r²SCAN+rVV10 run on amorphous SiO2 surface with an OH density of 4.1 nm⁻², etch step (*O)3Si(OH) + HF(g) + NH3(g) → (*O)2SiF(OH) + *OH + NH3(g) (HF breaking the Si-O back bond, with NH3 as the proton's relay), Si site, starting Si-O bonds (Å): 1.60, 1.63, 1.64, 1.64, cell 1.45 nm² (remark: not checked against measurements; a proton is already shared or passed in the adsorbed state; one patch of a glass that a learned potential made; one site of one small amorphous model; the surface is metastable, as it has a lower form) finished: E_coads of both molecules before reaction (negative if bound) = -1.83 eV
RPBE//r²SCAN+rVV10 run on β-Si3N4(0001) surface with 6.0 NH2 groups and 6.0 NH groups per nm², etch step (*N)2SnF2 + HF(g) + H2O(g) → (*N)SnF3···*NH + H2O(g) (HF adding across the Sn-N back bond, with H2O as the proton's relay; once the site has reacted with 1 HF; Sn in place of the reacting Si atom; the site also has a dative bond to *NH2), simulation cell of 1.50 nm² (remark: not checked against measurements; a proton is already shared or passed in the adsorbed state) finished: E_coads (both molecules before reaction, negative when bound) = -0.63 eV
r²SCAN+rVV10 run on Si(100)-(2×1):H with one H on each dimer atom, etch step (*Si)2(*SiH)SiH + H2O(g) + H2O(g) → (*Si)2SiH(OH) + *SiH2 + H2O(g) (H2O breaking the Si-Si dimer bond, with a second H2O as the proton's relay), surface area of 1.18 nm² per cell (remark: not checked against measurements) finished: E_coads of both molecules before reaction (negative if bound) = -0.66 eV